Computed values

Compound & Case & Functional & Remark & Bond dissociation energy at 0 K [eV] \\
\hline
Al(allyl)(g) → Al(g) + allyl(g) & - & ωB97M-V//ωB97X-D3(BJ) & not checked against measurements & 2.75 \\
the gas-phase dissociation As(OH)3 → As(OH)2 + OH & - & ωB97M-V//ωB97X-D3(BJ) & not checked against measurements & 3.89 \\
the gas-phase dissociation AlMe(vinyl) → Al(vinyl) + CH3 & - & ωB97M-V//ωB97X-D3(BJ) & not checked against measurements & 1.75 \\
loss of SiH$_3$ from Ga(SiH$_3$)$_3$ to give Ga(SiH$_3$)$_2$ in the gas phase & - & CCSD(T)//ωB97X-D3(BJ) & not checked against measurements & 2.84 \\
loss of NCO from WF$_5$(NCO) to give WF$_5$ in the gas phase & - & B2GP-PLYP-D3(BJ)//ωB97X-D3(BJ) & not checked against measurements & 3.95 \\
vapor-phase elimination of atomic Cl from SnCl$_3$(NSi$_2$H$_6$) to give SnCl$_2$(NSi$_2$H$_6$) & - & r2SCAN-D4//ωB97X-D3(BJ) & not checked against measurements & 3.53 \\
gas-phase dissociation Htriaz → (CH3)2CHNHNNC(CH3)2 + H & parent molecule: 1,3-diisopropyltriazene & ωB97M-V//ωB97X-D3(BJ) & not checked against measurements & 3.24 \\
the gas-phase dissociation SiH2(NEt2)2 → SiH(NEt2)2 + H & - & ωB97M-V//ωB97X-D3(BJ) & not checked against measurements & 3.98 \\